Simulation summary

1. hydroxylated (-111) face of monoclinic-phase HfO2 bearing 2.3 terminal and 2.3 bridging OH groups per square nanometer, C atom (in C3H5O2; bonded to 2 O and C) of reacted EtCOOH (split into C3H5O2 (on Hf) and H (on O)), coverage 0.76 per nm²: PBEsol ΔSCF on r²SCAN+rVV10 geometries (remark: not checked against measurements; other products may be lower; less sure, as electrons probably drifted into a level that the hole pulls down) core-level C 1s binding-energy shift (relative to C bonded to 2 O and C in gaseous EtCOOH) -1.29 eV
2. pristine p(2×2)-reconstructed Ge(100) with buckled dimers, C atom (in C9H24HfN3; bonded to 3 H and C; C-C 1.52 Å) of the adsorbed product of the step Hf(NEtMe)4 → Hf(NEtMe)3* + NEtMe*, coverage 0.78 per nm²: HSE06 ΔSCF on r²SCAN+rVV10 geometries (remark: not checked against measurements; the product may have lower forms) shift in C 1s binding energy from that of C bonded to 3 H and another C in tetrakis(ethylmethylamino)hafnium vapour 0.32 eV